Compound & Method & Remark & 200 °C forward rate constant per site at unit coverages, log10(k/s⁻¹) & 300 °C forward rate constant per site at unit coverages, log10(k/s⁻¹) & 400 °C forward rate constant per site at unit coverages, log10(k/s⁻¹) \\
\hline
surface reaction Al(N(CH₃)₂)2(ads) + Ta(CH₃)₃Cl₂(ads) → Al(N(CH₃)₂)2Cl(ads) + Ta(CH₃)₃Cl(ads) on Al-terminated Al₃Ta(110) & harmonic transition-state theory on rev-vdW-DF2 & this method missed its lab check on barriers; an adsorbed state has a lower form, perhaps behind a barrier; the program warned about an electronic state; a lower minimum lies just before the saddle & 13.0 & 13.1 & 13.1 \\